Calculated properties

Task: estimate the transition-state theory on r²SCAN+rVV10 result for trichloro(cyclopentadienyl)hafnium adsorbed on a full inhibitor layer of aniline (bound by aniline → C6H6N* + ½ H2; 2.7 per nm²) on bare W(110) slab (1.48 nm² surface unit cell) (remark: not checked against measurements; with estimated vibrations).
Answer: Arrhenius activation energy of molecular desorption (250 °C) 0.66 eV, log10 of the prefactor of molecular desorption in s⁻¹ (250 °C) 17.8, log10 of the rate constant of molecular desorption in s⁻¹ (150 °C) 9.9, log10 of the rate constant of molecular desorption in s⁻¹ (250 °C) 11.4 and log10 of the rate constant of molecular desorption in s⁻¹ (350 °C) 12.4

Q: What does transition-state theory on rev-vdW-DF2//r²SCAN+rVV10 give for tricarbonyl(cycloheptatriene)molybdenum adsorbed on a full inhibitor layer of acetic acid (bound by AcOH → C2H3O* + O* + ½ H2; 3.9 per nm²) on bare Mo(110) slab (1.54 nm² surface unit cell) (remark: not checked against measurements; with estimated vibrations)?
A: The Arrhenius activation energy of molecular desorption (250 °C) is 0.55 eV, the log10 of the rate constant of molecular desorption in s⁻¹ (150 °C) is 11.3 and the log10 of the rate constant of molecular desorption in s⁻¹ (250 °C) is 12.6.

Q: What does transition-state theory on ωB97M-V//r²SCAN+rVV10 give for H2O adsorbed on a full inhibitor layer of CF3COOH (bound by CF3COOH + OH* → C2O2F3* + H2O; 4.2 per nm²) on non-crystalline HfO2 with 6.7 surface OH groups per square nanometer (1.19 nm² surface unit cell) (remark: r2SCAN+rVV10 missed its lab check on layers' densities and losses; one patch of a glass that a learned potential made)?
A: The Arrhenius activation energy of molecular desorption (250 °C) is 1.18 eV, the log10 of the rate constant of molecular desorption in s⁻¹ (150 °C) is 2.5, the log10 of the rate constant of molecular desorption in s⁻¹ (250 °C) is 5.2, the log10 of the rate constant of molecular desorption in s⁻¹ (350 °C) is 7.0 and the log10 of the rate constant of molecular desorption in s⁻¹ (450 °C) is 8.3.

Q: What does transition-state theory on ωB97M-V//r²SCAN+rVV10 give for HfCl4 adsorbed on a full inhibitor layer of trimethoxy(propyl)silane (bound by Si(nPr)(OMe)3 + H* → SiC5H13O2* + CH4O; 2.0 per nm²) on amorphous WO3 surface bearing 4.1 OH groups per square nanometer, a model of the native oxide on W metal (1.46 nm² surface unit cell) (remark: not checked against measurements; one patch of a glass that a learned potential made; with estimated vibrations)?
A: The Arrhenius activation energy of molecular desorption (250 °C) is 1.01 eV, the log10 of the rate constant of molecular desorption in s⁻¹ (150 °C) is 5.6, the log10 of the rate constant of molecular desorption in s⁻¹ (250 °C) is 7.9 and the log10 of the rate constant of molecular desorption in s⁻¹ (350 °C) is 9.5.

Task: estimate the transition-state theory on optB88-vdW//r²SCAN+rVV10 result for H2 adsorbed on hydroxylated monoclinic ZrO2(-111), with 4.5 bridging OH per nm², carrying the product of O-H* + MoO2(acac)2 → O-MoO2(acac)* + Hacac (1.33 nm² surface unit cell) (remark: not checked against measurements).
Answer: Arrhenius activation energy of molecular desorption (250 °C) 0.07 eV, log10 of the rate constant of molecular desorption in s⁻¹ (150 °C) 12.9 and log10 of the rate constant of molecular desorption in s⁻¹ (250 °C) 13.0

Task: estimate the transition-state theory on optB88-vdW//r²SCAN+rVV10 result for HfCl4 adsorbed on a full inhibitor layer of (dimethylamino)trimethylsilane (bound by SiMe3(NMe2) + H* → SiC3H9* + C2H7N; 2.8 per nm²), less one molecule per cell, on OH-terminated wz-CoO(0001), 5.7 bridge-bonded OH per nm², a model for cobalt's native oxide (1.40 nm² surface unit cell) (remark: not checked against measurements; this method nearly closes the oxide's gap; with estimated vibrations).
Answer: Arrhenius activation energy of molecular desorption (250 °C) 3.19 eV, log10 of the rate constant of molecular desorption in s⁻¹ (150 °C) -20.1, log10 of the rate constant of molecular desorption in s⁻¹ (250 °C) -12.8 and log10 of the rate constant of molecular desorption in s⁻¹ (350 °C) -7.9

Task: estimate the transition-state theory on r²SCAN+rVV10 result for trihydrido(trimethylamine)aluminium adsorbed on a full inhibitor layer of (dimethylamino)trimethylsilane (bound by SiMe3(NMe2) + H* → SiC3H9* + C2H7N; 0.7 per nm²) on methylated amorphous SiO2 as a model for SiOCH, with 2.8 Si–CH3 nm⁻² and 1.4 OH nm⁻² (1.45 nm² surface unit cell) (remark: not checked against measurements; one patch of a glass that a learned potential made; the slab may have a lower form; with estimated vibrations).
Answer: Arrhenius activation energy of molecular desorption (250 °C) 0.41 eV, log10 of the prefactor of molecular desorption in s⁻¹ (250 °C) 16.4, log10 of the rate constant of molecular desorption in s⁻¹ (150 °C) 11.4, log10 of the rate constant of molecular desorption in s⁻¹ (250 °C) 12.4 and log10 of the rate constant of molecular desorption in s⁻¹ (350 °C) 13.0

Task: estimate the transition-state theory on optB88-vdW//r²SCAN+rVV10 result for tricarbonyl(trimethylenemethane)ruthenium adsorbed on a full inhibitor layer of phenol (bound by phenol → C6H5O* + ½ H2; 2.5 per nm²), less one molecule per cell, on bare Ru(0001) slab (1.57 nm² surface unit cell) (remark: not checked against measurements; with estimated vibrations).
Answer: Arrhenius activation energy of molecular desorption (250 °C) 3.37 eV, log10 of the rate constant of molecular desorption in s⁻¹ (150 °C) -22.0, log10 of the rate constant of molecular desorption in s⁻¹ (250 °C) -14.3 and log10 of the rate constant of molecular desorption in s⁻¹ (350 °C) -9.1

Task: estimate the transition-state theory on rev-vdW-DF2//r²SCAN+rVV10 result for MoCl5 adsorbed on a full inhibitor layer of bis(dimethylamino)dimethylsilane (bound by SiMe2(NMe2)2 + H* → SiC4H12N* + C2H7N; 2.0 per nm²) on β-Si3N4(0001) with 6.0 OH and 6.0 NH per nm² (1.50 nm² cell) (remark: not checked against measurements; the slab has a lower form; with estimated vibrations).
Answer: Arrhenius activation energy of molecular desorption (400 °C) 0.46 eV, log10 of the rate constant of molecular desorption in s⁻¹ (250 °C) 12.1 and log10 of the rate constant of molecular desorption in s⁻¹ (400 °C) 13.1

Q: What does transition-state theory on ωB97M-V//r²SCAN+rVV10 give for H2 adsorbed on amorphous MoO3 with 4.1 OH per nm² (a model of molybdenum's native oxide), carrying the product of O-H* + MoO2(acac)2 → O-MoO2(acac)* + Hacac (1.46 nm² surface unit cell) (remark: not checked against measurements; one patch of a glass that a learned potential made; the precursor's own reaction is doubtful)?
A: The Arrhenius activation energy of molecular desorption (250 °C) is 0.01 eV, the log10 of the rate constant of molecular desorption in s⁻¹ (150 °C) is 12.2, the log10 of the rate constant of molecular desorption in s⁻¹ (250 °C) is 12.2, the log10 of the rate constant of molecular desorption in s⁻¹ (350 °C) is 12.2 and the log10 of the rate constant of molecular desorption in s⁻¹ (450 °C) is 12.2.

Q: What does transition-state theory on HSE06-D3(BJ)//r²SCAN+rVV10 give for bis(ethylcyclopentadienyl)ruthenium adsorbed on a full inhibitor layer of aniline (bound by aniline + OH* → C6H6N* + H2O; 3.3 per nm²), less one molecule per cell, on hydroxylated hexagonal La2O3(0001), with 10.0 OH per nm² (1.20 nm² cell) (remark: not checked against measurements; the slab has a lower form; the surface has many forms, and lower ones may exist; with estimated vibrations)?
A: The Arrhenius activation energy of molecular desorption (250 °C) is 0.95 eV, the log10 of the rate constant of molecular desorption in s⁻¹ (150 °C) is 7.0, the log10 of the rate constant of molecular desorption in s⁻¹ (250 °C) is 9.1 and the log10 of the rate constant of molecular desorption in s⁻¹ (350 °C) is 10.6.

Task: estimate the transition-state theory on optB88-vdW//r²SCAN+rVV10 result for aniline adsorbed on bare cubic TaN(100), distorted (1.54 nm² cell) (remark: not checked against measurements; a structure isn't fully relaxed; its electronic state is in doubt; the ideal slab's distortion is peculiar to this cell).
Answer: Arrhenius activation energy of molecular desorption (250 °C) 2.12 eV, log10 of the rate constant of molecular desorption in s⁻¹ (150 °C) -6.2, log10 of the rate constant of molecular desorption in s⁻¹ (250 °C) -1.4, log10 of the rate constant of molecular desorption in s⁻¹ (350 °C) 1.9 and log10 of the rate constant of molecular desorption in s⁻¹ (450 °C) 4.2

Task: estimate the transition-state theory on optB88-vdW//r²SCAN+rVV10 result for Mo(CO)6 adsorbed on a full inhibitor layer of octylphosphonic acid (bound by OctPO3H2 → OctPO3H2*; 4.5 per nm²) on amorphous Al2O3 with 7.2 OH per nm² (1.11 nm² cell) (remark: not checked against measurements; one patch of a glass that a learned potential made; the reference layer relaxed to a lower form; the slab has a lower form; with estimated vibrations).
Answer: Arrhenius activation energy of molecular desorption (250 °C) 0.57 eV, log10 of the rate constant of molecular desorption in s⁻¹ (150 °C) 9.6, log10 of the rate constant of molecular desorption in s⁻¹ (250 °C) 10.9 and log10 of the rate constant of molecular desorption in s⁻¹ (350 °C) 11.8

Q: What does transition-state theory on HSE06-D3(BJ)//r²SCAN+rVV10 give for MoOCl4 adsorbed on Si0.5Ge0.5(100) with OH on each dimer's Si and H on its Ge, on alternate sides of the row (1.22 nm² surface unit cell) (remark: not checked against measurements; an electron probably moves on adsorption; one random arrangement of the alloy)?
A: The Arrhenius activation energy of molecular desorption (250 °C) is 1.85 eV, the log10 of the rate constant of molecular desorption in s⁻¹ (150 °C) is -5.5, the log10 of the rate constant of molecular desorption in s⁻¹ (250 °C) is -1.3, the log10 of the rate constant of molecular desorption in s⁻¹ (350 °C) is 1.6 and the log10 of the rate constant of molecular desorption in s⁻¹ (450 °C) is 3.6.

Q: What does transition-state theory on r²SCAN+rVV10 give for bis(ethylcyclopentadienyl)ruthenium adsorbed on a full inhibitor layer of (dimethylamino)dimethyl(octyl)silane (bound by SiMe2(nOct)(NMe2) → SiC12H28N* + ½ H2; 1.3 per nm²), less one molecule per cell, on bare Cu(111) (1.48 nm² cell) (remark: not checked against measurements; with estimated vibrations)?
A: The Arrhenius activation energy of molecular desorption (250 °C) is 1.26 eV, the log10 of the prefactor of molecular desorption in s⁻¹ (250 °C) is 18.2, the log10 of the rate constant of molecular desorption in s⁻¹ (150 °C) is 3.3, the log10 of the rate constant of molecular desorption in s⁻¹ (250 °C) is 6.1 and the log10 of the rate constant of molecular desorption in s⁻¹ (350 °C) is 8.1.

Q: What does transition-state theory on r²SCAN+rVV10 give for MoCl5 adsorbed on a full inhibitor layer of butanethiol (bound by BuSH → C4H9S* + ½ H2; 5.4 per nm²) on bare Pt(111) (1.67 nm² cell) (remark: not checked against measurements; each molecule is taken to wait as the bound ion; the adsorbed precursor is ionized, so this holds only at about one per cell; with estimated vibrations)?
A: The Arrhenius activation energy of molecular desorption (400 °C) is 1.29 eV, the log10 of the prefactor of molecular desorption in s⁻¹ (400 °C) is 16.8, the log10 of the rate constant of molecular desorption in s⁻¹ (250 °C) is 4.4, the log10 of the rate constant of molecular desorption in s⁻¹ (400 °C) is 7.2 and the log10 of the rate constant of molecular desorption in s⁻¹ (550 °C) is 9.0.